Simulation summary

| formula | space group | case | functional | remark | result |
|---|---|---|---|---|---|
| orthorhombic CBrN | Pmmn | (010) in-plane biaxial strain of -0.8% | rVV10 | - | energy relative to the unstrained cell 0.432 meV/atom; mean in-plane stress, positive in tension -0.418 GPa |
| monoclinic Bi<sub>4</sub>Sn<sub>4</sub>RbCs<sub>3</sub> | Cm | uniaxial [001] strain of -4.5% | r²SCAN | - | energy relative to the unstrained cell 7.987 meV/atom; uniaxial stress, positive in tension -1.246 GPa |
| MgSc2Fe | P4/mmm | +1% biaxial strain in the (001) plane | HSE12 | - | energy relative to the unstrained cell 1.983 meV/atom; mean in-plane stress, positive in tension 1.669 GPa |
| L10 IrTi | - | under uniaxial strain of -2.4% in the [001] direction, other dimensions fixed | HSE12s+SOC | doubtful | energy relative to the unstrained cell 11.08 meV/atom |
| orthorhombic IrSiP | Pmn2<sub>1</sub> | (010) in-plane biaxial strain of +0.75% | mBEEF | - | energy relative to the unstrained cell 1.954 meV/atom; mean in-plane stress, positive in tension 2.860 GPa |
| USbAsO<sub>6</sub> | - | freestanding sheet, biaxial in-plane strain ε = +3% | GGA-PBEsol | - | energy relative to the unstrained cell 9.090 meV/atom; mean in-plane stress, positive in tension 1.764 N/m |
| tetragonal Hg<sub>2</sub>CdMgSe<sub>4</sub> | I-42m | (110) in-plane biaxial strain of +2% | SevenNet-0 (machine-learned potential) | - | energy relative to the unstrained cell 4.658 meV/atom; mean in-plane stress, positive in tension 1.264 GPa |
| trigonal Mn<sub>8</sub>VW<sub>3</sub> | P3m1 | (0001) in-plane biaxial strain of +2.4% | PET-MAD-S 1.6 (machine-learned potential) | - | energy relative to the unstrained cell 14.42 meV/atom; mean in-plane stress, positive in tension 7.796 GPa |
| orthorhombic InScTe<sub>3</sub> | Cmc2<sub>1</sub> | under uniaxial strain of -4.5% in the [100] direction, other dimensions fixed | rev-vdW-DF2 | - | energy relative to the unstrained cell 13.08 meV/atom; uniaxial stress, positive in tension -2.916 GPa |
| orthorhombic Na<sub>2</sub>SiSe<sub>3</sub> | Cmc2<sub>1</sub> | (001) in-plane biaxial strain of +0.5% | PET-OMat-S+D3(BJ) (machine-learned potential) | - | energy relative to the unstrained cell 0.264 meV/atom; mean in-plane stress, positive in tension 0.312 GPa |
| tetragonal Zn<sub>2</sub>PdAgTi<sub>8</sub> | I4/mmm | uniaxial [001] strain of -1% | PET-MAD-S 1.6 (machine-learned potential) | doubtful: it relaxed to a cell whose proportions differ from the given one's by over 8% | energy relative to the unstrained cell 0.121 meV/atom; uniaxial stress, positive in tension -0.316 GPa |
| orthorhombic Pb<sub>5</sub>In<sub>7</sub> | Pmm2 | (001) in-plane biaxial strain of +2.25% | HISS | doubtful | energy relative to the unstrained cell 3.001 meV/atom |
| tetragonal Al<sub>2</sub>Ru | I4/mmm | uniaxial [001] strain of -0.5% | MACE-MPA-0 (machine-learned potential) | - | energy relative to the unstrained cell 0.280 meV/atom; uniaxial stress, positive in tension -1.313 GPa |
| tetragonal Bi<sub>2</sub>O<sub>3</sub> (bismuth oxide) | P-42<sub>1</sub>c | (001) in-plane biaxial strain of -0.5% | r²SCAN | - | energy relative to the unstrained cell 0.406 meV/atom; mean in-plane stress, positive in tension -0.437 GPa |
| A15 PtMo<sub>3</sub> | Pm-3n | +2% biaxial (001) strain at constant perpendicular cell length | MACE-MPA-0 (machine-learned potential) | - | energy relative to the unstrained cell 22.99 meV/atom; mean in-plane stress, positive in tension 10.76 GPa |
| TaNbAs2 | Imm2 | +1.2% biaxial strain in the (001) plane | HSE | - | energy relative to the unstrained cell 5.099 meV/atom; mean in-plane stress, positive in tension 4.080 GPa |